DFT results

Formula	Space group	System	Method	Remark	Result
BaIn$_2$Se$_4$(001) surface	#70	top layer half a layer of Ba, then Se, In$_2$Se$_2$, Se, Ba and Se, from the bulk band edges	DFT-HSE06	-	ionization potential (IP) 4.79 eV
RbMnO$_2$(110) surface	#2	top layer Rb, then Rb	r2SCAN+U	-	filled surface-state level above E$_v$ 0.31 eV; mean tensile surface stress (τ$_{11}$ + τ$_{22}$)/2 0.3 N/m
Cu$_3$AsS$_4$	#31	S antisite on the As site, in the growth that favours it most	r2SCAN with HSE06 band edges	further charges may be stable	midgap formation energy 1.44 eV
monoclinic HfO$_2$	#14	Sc–Mg complex (Sc$_{Hf}$–Mg$_{Hf}$)	DFT-HSE06	the host may rearrange around Mg_Hf–Sc_Hf(+2); the host may rearrange around Mg_Hf(+1); the host may rearrange around Sc_Hf(+1)	binding energy E$_b$ (Mg$_{Hf}^{+}$ + Sc$_{Hf}^{+}$ -> (Mg$_{Hf}$-Sc$_{Hf}$)$^{2+}$, positive if bound) 0.68 eV
Mg$_3$WN$_4$	#31	missing W atom, in the growth that favours it most	r2SCAN with HSE06 band edges	further charges may be stable	ΔE$_f$(q = +4) with the Fermi energy at the VBM 2.83 eV; ΔE$_f$(q = +3) with the Fermi energy at the VBM 2.67 eV; ΔE$_f$(q = +2) with the Fermi energy at the VBM 2.70 eV; ΔE$_f$(q = +1) with the Fermi energy at the VBM 4.67 eV; ΔE$_f$(q = 0) with the Fermi energy at the VBM 7.40 eV; ΔE$_f$(q = -1) with the Fermi energy at the VBM 10.75 eV
Y$_3$HfRh$_4$(001) surface	#123	top layer half a layer of Y, then Rh	DFT-r2SCAN	-	E$_{vac}$ − E$_F$ 2.20 eV
Si$_2$N$_2$O	-	P$_{i}$ migration, orthorhombic, charge state -1	CCSD(T) embedded in RPA+	this method missed its lab check	E$_m$ along [0 0 1] 1.25 eV
Na$_3$Ca$_3$AlP$_4$(10$\bar{1}$0) surface	#186	top layer Ca, then 2 Na, from the bulk band edges	DFT-HSE06	-	ionization potential (IP) 2.79 eV